Task: estimate the r2SCAN result for Au2GeSb [R-3m, #166].
Answer: gold 5d density of states at the Fermi energy per eV per gold atom 0.11, germanium 4s density of states at the Fermi energy per eV per germanium atom 0.052, germanium 4p density of states at the Fermi energy per eV per germanium atom 0.55, antimony 5s density of states at the Fermi energy per eV per antimony atom 0.033 and antimony 5p density of states at the Fermi energy per eV per antimony atom 0.58

Task: estimate the r2SCAN result for MgPd6In intermetallic [I4mm, #107].
Answer: palladium 4d density of states at the Fermi energy per eV per palladium atom 0.86, indium 5s density of states at the Fermi energy per eV per indium atom 0.15 and indium 5p density of states at the Fermi energy per eV per indium atom 0.14

Task: estimate the r2SCAN result for TaRhPd6 intermetallic [I4/mmm, #139].
Answer: tantalum 5d density of states at the Fermi energy per eV per tantalum atom 0.20, rhodium 4d density of states at the Fermi energy per eV per rhodium atom 1.43 and palladium 4d density of states at the Fermi energy per eV per palladium atom 0.61

Task: estimate the r2SCAN result for La2Ir7 [R-3m].
Answer: lanthanum 5d density of states at the Fermi energy per eV per lanthanum atom 0.27, lanthanum 4f density of states at the Fermi energy per eV per lanthanum atom 0.068 and iridium 5d density of states at the Fermi energy per eV per iridium atom 0.94

Task: estimate the r2SCAN result for LaNiAuAl2 intermetallic [P4/nmm, #129].
Answer: lanthanum 5d density of states at the Fermi energy per eV per lanthanum atom 1.01, lanthanum 4f density of states at the Fermi energy per eV per lanthanum atom 0.083, nickel 3d density of states at the Fermi energy per eV per nickel atom 0.61, gold 5d density of states at the Fermi energy per eV per gold atom 0.090 and aluminum 3p density of states at the Fermi energy per eV per aluminum atom 0.63

Q: What does r2SCAN give for the platinum chromium oxide Pt3CrO8 [P63mc, #186]?
A: The platinum 5d density of states at the Fermi energy per eV per platinum atom is 0.13, the chromium 3d density of states at the Fermi energy per eV per chromium atom is 0.42 and the oxygen 2p density of states at the Fermi energy per eV per oxygen atom is 0.10.

Task: estimate the r2SCAN result for Ag4Zn3Al2 intermetallic [P-1, #2].
Answer: silver 4d density of states at the Fermi energy per eV per silver atom 0.037, zinc 3d density of states at the Fermi energy per eV per zinc atom 0.006 and aluminum 3p density of states at the Fermi energy per eV per aluminum atom 0.31

Q: What does r2SCAN+rVV10 give for NaTlUS3 [P21/m]?
A: The thallium 6s density of states at the Fermi energy per eV per thallium atom is 0.002, the thallium 6p density of states at the Fermi energy per eV per thallium atom is 0.017, the uranium 6d density of states at the Fermi energy per eV per uranium atom is 0.11, the uranium 5f density of states at the Fermi energy per eV per uranium atom is 1.64 and the sulfur 3p density of states at the Fermi energy per eV per sulfur atom is 0.039.